Calculated properties

1. anatase TiO2 (space group I41/amd), Sn on Ti's site, charge 0, atom: Ti with 6 O at 1.90 to 2.01 Å, 3.8 Å from the defect: HSE06 ΔSCF on r2SCAN geometries (remark: such values missed their lab check, which had only other elements) Ti 2p core-electron binding energy shift (ΔCEBE) relative to the pristine lattice -0.04 eV
2. amorphous 3:1:1 indium-gallium-zinc oxide, O atom (bonded to 3 In at 2.06 to 2.08 Å), pristine structure from quench run 4: HSE06 on r2SCAN geometries (remark: such values missed their lab check; a learned potential made the glass) C_Q (e²qQ/h) of ¹⁷O 5.64 MHz
3. bare (100) face of TiN, reaction [C5H7O2]* + Mo(PhEt)2 → [C5H7O2]Mo(PhEt)* + PhEt (Mo(PhEt)2 = bis(ethylbenzene)molybdenum) at a full inhibitor layer of acetylacetone (enol) (bound by Hacac → C5H7O2* + ½ H2; 3.4 per nm²), less one molecule per cell,, supercell area of 1.78 nm²: optB88-vdW//r2SCAN+rVV10 (remark: not checked against measurements) reaction energy before product desorption, relative to the separated reactants -0.06 eV, reaction energy to the fully separated products, referenced to the separated reactants 0.53 eV
4. V_O near an interface of Hf0.5Zr0.5O2/SiO2/Si(001), 2.8 Å into the amorphous Hf0.5Zr0.5O2 from interface 3, the second interface of SiO2 with Hf0.5Zr0.5O2, at a site bonded to 1 Hf + 3 Zr: HSE06 hybrid DFT (remark: one site in one model; this method missed its lab check) isotropic Zr-91 hyperfine coupling constant of the atom with the largest spin density, charge state +1 -73.2 MHz
5. the reaction CH3CHC(O)CHCHCHC* + O* → CH3CHC(O)CCHCHC* + OH* on Ir(111): rev-vdW-DF2 (remark: not checked against measurements) reaction energy with each species adsorbed separately 0.48 eV
6. surface step cyclo[CH(SiH3)CHCHCHCH]* → cyclo[CH(SiH2)CHCHCHCH]* + H* on the Ru/Si-terminated CsCl-type RuSi(110) surface: RPBE//rev-vdW-DF2 (remark: not checked against measurements) reaction energy with each species adsorbed separately -0.03 eV
7. F_Mo defect 1.2 Å beneath the Si-terminated hexagonal MoSi2(10-11) surface, F shifts off the site during geometry optimization: r2SCAN+rVV10 on rescaled rev-vdW-DF2 geometries (remark: the same calculation in rev-vdW-DF2 missed its lab check on pure metals; metastable, as the impurity lies lower away from the site) formation energy of substitutional F on the Mo site relative to HF(g) − 1/2 H2(g) and Mo(s) 1.61 eV, seg. energy (ref. like site at depth 4.6 Å, negative favors this site) -2.22 eV
8. a-InGaZnO4 at a low density of 5.24 g/cm³, In atom (bonded to 5 O at 2.06 to 2.20 Å), pristine structure from quench run 6: r2SCAN with semicore states (remark: such values missed their lab check, which had only other elements; a learned potential made the glass) C_Q (e²qQ/h) of ¹¹⁵In -97 MHz
9. rutile TiO2 supercell (8 formula units) with 1 Si substituting for Ti, fully strained epitaxial (110) film on IrO2, monoclinic Cm phase, ideal rutile axes, a ≤ b: DFT-LDA (remark: not checked against measurements; for one orientation of the dopants) a-axis lattice constant 4.433 Å, lattice parameter b 4.433 Å, lattice constant c 3.140 Å, V per formula unit 30.83 Å3, maximum angular distortion of the unit cell from 90° 1.1 °
10. pristine Cu(111), reaction [C4H9O3P]H* + Hf(OtBu)4 → [C4H9O3P]Hf(OtBu)3* + tBuOH (Hf(OtBu)4 = tetrakis(tert-butoxo)hafnium) at a full inhibitor layer of butylphosphonic acid (bound by BuPO3H2 → PC4H10O3* + ½ H2; 5.4 per nm²), less one molecule per cell,, A = 1.48 nm², P = 10 Pa: transition-state theory on optB88-vdW//r2SCAN+rVV10 (remark: not checked against measurements; a higher saddle may lie on the way; an unconfirmed saddle; the reference layer relaxed to a lower form; with estimated vibrations) Arrhenius activation energy for reaction from the adsorbed state (250 °C) 2.77 eV, log10 of the rate constant from the adsorbed state in s⁻¹ at 250 °C -14.0, log10 of the reaction probability at 250 °C -25.2
11. prereaction complex for MoOF4(g) + Si(OCH3)(OSiH3)3(g) → MoO(CH3O)F3(g) + SiF(OSiH3)3(g), singlet; second reactant: a molecular model of a methoxy group; surface modeled: silica: r2SCAN-D4//ωB97X-D3(BJ) (remark: not checked against measurements) ΔH(298 K) relative to separated reactants -74.2 kJ mol⁻¹
12. atomic chlorine adsorbed on Al-terminated Al3Ta(110): rev-vdW-DF2 (remark: this method missed its lab check) adsorption energy E_ads (negative = bound) -3.90 eV, formation energy referenced to gas-phase HCl and H2 -1.62 eV